Calculated properties

1. gaseous dichlorodioxochromium (CrO2Cl2), Cr atom (bonded to 2 O and 2 Cl), free molecule: PBEsol ΔSCF on r²SCAN+rVV10 geometries (remark: its calibration, in a metal, may not carry over; functionals disagree widely; less sure for a transition metal in a compound) core-level Cr 2p3/2 binding energy (from the vacuum level, calibrated to one measured line) 586.28 eV